Computed values

With r2SCAN+rVV10, we obtain for a surface O atom (bonded to 2 H and Zr; accepting an H bond from O, donating an H bond to O; 0.6 Å above the adsorbate-free surface's top heavy atom) beside reacted acetylacetone (enol) (split into C5H7O2 (on Zr) and H (on O)) on ZrO₂(1̄11) (monoclinic, hydroxylated, bridging OH at 4.5 nm⁻²) (θ = 0.75 nm⁻²) (remark: other products may be lower) an O-H bond length (min) of 0.97 Å, a longest O–H bond length of 0.99 Å, an O–Zr bond length of 2.58 Å, a d(H···A) of the H-bond accepted from O of 1.89 Å and a H···A contact length of the donated hydrogen bond (A = O) of 1.73 Å.
With r2SCAN+rVV10, we obtain for a surface O atom (bonded to 2 H and 2 Al; donating 3 H bonds to O, donating an H bond to S; level with the adsorbate-free surface's top heavy atom) beside reacted MeSO3H (split into CH3O3S (with no bond to the surface) and H (on O)) on hydroxylated α-Al₂O₃(0001) (15.3 bridging OH/nm²) (θ = 0.73 nm⁻²) (remark: other products may be lower) an O-H bond length (min) of 1.00 Å, a longest O–H bond length of 1.03 Å, an O-Al bond length (min) of 1.91 Å, a longest O–Al bond length of 2.07 Å, a d_min(H···O) as H-bond donor of 1.47 Å and a H···A contact length of the donated hydrogen bond (A = S) of 2.34 Å.
Calculations on a surface O atom (bonded to 2 H and Zn; donating an H bond to Cl, donating 2 H bonds to O; 0.2 Å below the adsorbate-free surface's top heavy atom) beside reacted ClF3 (split into ClF2O (with O from the slab, on In) and F (on In)) on amorphous InGaZnO4 with 6.9 OH per nm² (coverage 0.86 per nm²) with r2SCAN+rVV10 (remark: one small patch, and a learned potential made the glass; the surface is metastable, as it has a lower form; other products may be lower) yield an O-H bond length (min) of 0.99 Å, a longest O–H bond length of 1.03 Å, an O–Zn bond length of 2.03 Å, a d_min(H···O) as H-bond donor of 1.51 Å and a H···A contact length of the donated hydrogen bond (A = Cl) of 2.46 Å.
With r2SCAN+rVV10, we obtain for a surface O atom (bonded to 2 H; accepting 2 H bonds from O, donating an H bond to F; 2.3 Å above the adsorbate-free surface's top heavy atom) beside reacted HF (split into F (on Mg) and H2O (with OH from the slab, with no bond to the surface)) on OH-terminated MgO(111) with a bridging OH density of 13.1 nm⁻² (θ = 1.09 nm⁻²) (remark: other products may be lower) an O-H bond length (min) of 0.96 Å, a longest O–H bond length of 0.98 Å, a shortest H···acceptor distance among hydrogen bonds accepted from O of 2.24 Å and a H···A contact length of the donated hydrogen bond (A = F) of 1.69 Å.
Calculations on a surface O atom (bonded to 2 H and Hf; donating an H bond to O; 0.4 Å above the adsorbate-free surface's top heavy atom) beside reacted acetic acid (split into C2H3O2 (on Hf) and H (on O)) on hydroxylated monoclinic HfO2(-111), with 2.3 terminal OH and 2.3 bridging OH per nm² (coverage 0.76 per nm²) with r2SCAN+rVV10 (remark: other products may be lower) yield an O-H bond length (min) of 0.97 Å, a longest O–H bond length of 1.01 Å, an O–Hf bond length of 2.28 Å and a H···A contact length of the donated hydrogen bond (A = O) of 1.65 Å.
Calculations on a surface O atom (bonded to 2 H and Ga; donating 2 H bonds to O; level with the surface's top heavy atom; one of 3 alike) of (3OH + H₂O)/GaN(0001) with one adsorbate on each top-layer Ga with r2SCAN+rVV10 (remark: the slab has an unscreened polarization field; the surface is metastable, as it has a lower form) yield an O-H bond length (min) of 1.01 Å, a longest O–H bond length of 1.02 Å, an O–Ga bond length of 1.94 Å and a d_min(H···O) as H-bond donor of 1.66 Å.